- I (I4/mmm): GW (G0W0@PBEsol) computed band-gap energy 0.00 eV [lab value: I (Cmce): band gap 1.3 eV]
- keatite (SiO2), sheared by +3.6% between the [001] and [110] axes: DD-r2SCANH computed band-gap energy 10.23 eV [lab value: unstrained SiO2 (quartz, P3121): band gap 9.0 eV (approximate)]
- V4CrMn (P4/mmm), -1.2% biaxial strain in the (100) plane: HSE06 computed band-gap energy 0.00 eV
- Hg2Zn2Se3Te (C2): GGA-PBEsol computed band-gap energy 0.00 eV
- Ca2HfTiO6 (I4/m): QSGW computed band-gap energy 5.89 eV
- AgHg2InSe2S2 (P1): r2SCAN+rVV10 (remark: doubtful: the gap is so narrow that the bands may be crossed or inverted) computed band-gap energy 0.06 eV
- C10H8I2N2Pt (C2/c), at 2 GPa: HSE06+D3 computed band-gap energy 2.42 eV
- Mg2Cd5Te7 (R3m), (0001) in-plane biaxial strain of +0.75%: GGA-PBEsol computed band-gap energy 0.95 eV
- NaCl-type MgTe: M11 computed band-gap energy 5.90 eV [lab value: MgTe (phase not stated): band gap 3.49 eV]
- CsRbLi2SSe (Amm2): HSEsol computed band-gap energy 2.67 eV
- Na3TaF8 (C2/c), (100) in-plane biaxial strain of +1%: GGA-PBEsol computed band-gap energy 4.96 eV
- Sc2Pd3Au4 (C2/m): HSE06 computed band-gap energy 0.00 eV
- Sc4Sb2SiP (P-3m1): HISS computed band-gap energy 0.00 eV
- In4AlNSb4 (R3m): vdW-DF-cx computed band-gap energy 0.00 eV
- Zr2TaNbGe2 (Immm), (001) in-plane biaxial strain of -2.4%: r²SCAN computed band-gap energy 0.00 eV
- ordered Hf0.25Ti0.75O2 (P2): LDA computed band-gap energy 2.69 eV
- In6S2OSe6 (Imm2): HSE06 computed band-gap energy 2.06 eV
- Hf7AlC2N2 (Pmm2), (001) in-plane biaxial strain of -1.5%: HSE06 computed band-gap energy 0.00 eV
- Ge2TiSiO8 (Pmmm): vdW-DF3-opt2 computed band-gap energy 1.32 eV
- ReRh5Ni2 (I4/mmm), under 4 GPa pressure: GGA-PBEsol computed band-gap energy 0.00 eV
- TaSe5 (Cmcm), under 1.5 GPa pressure: HSE06+D3(BJ) computed band-gap energy 0.00 eV
- ordered ZnS0.5Se0.5 (Cm): LDA computed band-gap energy 1.46 eV
- LaSc3Co4Ge2Si2 (I4mm), (001) in-plane biaxial strain of -3%: r²SCAN (remark: doubtful: the gap is so narrow that the bands may be crossed or inverted) computed band-gap energy 0.08 eV
- ScAl3S4F4 (P3m1), using the Al3GaS4F4 cell parameters: HSEsol computed band-gap energy 4.66 eV